BaNd₂BeO₅ in P2₁/c; r2SCAN meta-GGA; Froehlich coupling parameter of the electron polaron: 2.97; conduction-band polaron binding energy: 194 meV; effective mass of the electron polaron: 2.3 mₑ; dimensionless Fröhlich hole–phonon coupling constant: 3.82; polaron binding energy for holes: 253 meV; mean LO phonon frequency ωLO: 63 meV
Ag3AsO4 in R3c; r2SCAN meta-GGA; highest electromechanical coupling k² in the thickness-shear mode: 4.0 %; largest effective transverse piezoelectric coefficient of a clamped film: 0.49 C/m²; highest figure of merit for piezoelectric energy harvesting: 1.4 GPa
CaSc₂TiO₆ in R3, conduction electrons; HSE06+SOC (remark: The electrons are so heavy that they may hop rather than move in bands, which the calculation assumes); highest power factor normalised by the relaxation time at room temperature: 18 ×10¹⁰ W/(m K² s); highest power factor normalised by the relaxation time at 600 K: 20 ×10¹⁰ W/(m K² s); highest power factor normalised by the relaxation time at 900 K: 18 ×10¹⁰ W/(m K² s)
Sr₂FeH₆ in Fm-3m, mobile holes (h⁺); r2SCAN+SOC (remark: The undoped crystal's own electrons and holes change the coefficient by 10 μV/K or more up to 10¹⁸ per cm³ at 900 K, and the second set's often at heavier doping and lower temperature too. Those values hang on the gap, and on giving electrons and holes the same relaxation time. r2SCAN usually makes a gap too narrow. HSE06 gives these bands a gap of 3.68 eV; The holes are so heavy that they may hop rather than move in bands, which the calculation assumes); highest power factor normalised by the relaxation time at room temperature: 6.6 ×10¹⁰ W/(m K² s); highest power factor normalised by the relaxation time at 600 K: 7.9 ×10¹⁰ W/(m K² s); highest power factor normalised by the relaxation time at 900 K: 8.0 ×10¹⁰ W/(m K² s)
SrMoO₄ in Cmcm; r2SCAN meta-GGA; electronic contribution to the dielectric constant: 3.07; ε_ionic: 3.84; index of refraction (n): 1.75; n_max − n_min: 0.076; sub-gap reflectivity R: 0.075; electronic polarizability αe: 9.69 Å³ per formula unit [experimental value: SrMoO4 (I41/a): refractive index = 1.91 (at 589 nm)]
HgCdTe2 in Cm; HSE06+SOC; Seebeck coefficient S (undoped, DOS scattering, 300 K): -746 μV K⁻¹; Seebeck coefficient S (undoped, DOS scattering, 600 K): -360 μV K⁻¹; Seebeck coefficient S (undoped, DOS scattering, 900 K): -235 μV K⁻¹
K₃V₅O₁₄ in P31m, mobile holes (h⁺); HSE06+SOC; S at carrier concentration 1e+18 cm⁻³ and T = 300 K: 764 μV K⁻¹; S at carrier concentration 1e+19 cm⁻³ and T = 300 K: 566 μV K⁻¹; S at carrier concentration 1e+20 cm⁻³ and T = 300 K: 366 μV K⁻¹; S at carrier concentration 1e+21 cm⁻³ and T = 300 K: 163 μV K⁻¹
Pt(SO₄)₂ in C2/m, for T = 300 K; r2SCAN+rVV10; median group speed of heat-carrying modes in the direction of best heat conduction: 2.7 km/s; median lifetime of phonons carrying heat along the best-conducting direction: 6.3 ps
MgZnSe₂ in P-4m2, Mg 2p, reference: magnesium, in space group 194; r2SCAN meta-GGA; core-electron binding energy (CEBE) measured from the VB top: 49.25 eV; binding energy shift ΔEB: -0.25 eV; initial-state term of the binding energy shift ΔEB: -1.53 eV; final-state contribution to the core-level shift: 1.28 eV
BaTiN₂ in P4/nmm, for T = 300 K; r2SCAN meta-GGA; median heat-carrier MFP: 31 nm; thermal-conductivity-weighted median phonon group velocity: 2.7 km/s; median relaxation time τ of the heat carriers: 13 ps
Cs₄HF₃ in Pm-3m; r2SCAN+rVV10 (remark: without LO-TO splitting); maximum zone-center phonon frequency (no LO-TO splitting): 562 cm^-1
CrSiSe₃ in R-3, for T = 300 K; r2SCAN+rVV10; median group velocity of heat-carrying phonons along the direction of lowest thermal conductivity: 1.4 km/s; median τ of heat-carrying phonons along the direction of lowest κ: 71 ps
ScGaMoO₆ in P4₂nm; r2SCAN meta-GGA; refractive index n⊥ for polarisation normal to c: 2.357; refractive index nc (E ∥ c): 2.435
orthorhombic MgSiO₃ perovskite; r2SCAN meta-GGA; square root of the per-axis mean-square displacement (MSD) of Mg at 298 K: 0.070 Å; square root of the per-axis mean-square displacement (MSD) of Si at 298 K: 0.049 Å; square root of the per-axis mean-square displacement (MSD) of O at 298 K: 0.059 Å
Cs₃(NH₃)₄F₃ in I-43d, conduction electrons; HSE06+SOC; S at carrier concentration 1e+18 cm⁻³ and T = 300 K: -388 μV K⁻¹; S at carrier concentration 1e+19 cm⁻³ and T = 300 K: -198 μV K⁻¹; S at carrier concentration 1e+20 cm⁻³ and T = 300 K: -61 μV K⁻¹
Sc₂Se₃ in C2/m; r2SCAN meta-GGA; constant-volume specific heat capacity at 298 K: 0.360 J/g·K